{"compound": "diamond cubic Si", "space_group": "Fd-3m, cubic", "system": "iron-hydrogen pair (Fe_i–H_i), charge +1, spin 1, about Cs symmetry, nucleus: Si with 4 Si at 2.36 to 2.37 Å, 3.04 Å from the atom with the most spin", "method": "PBEsol on HSE06 geometries", "remark": "the isotropic part lacks core polarization", "isotropic ²⁹Si hyperfine coupling a [MHz]": -9.72, "axial ²⁹Si hyperfine coupling b (A∥ = a + 2b) [MHz]": -1.51}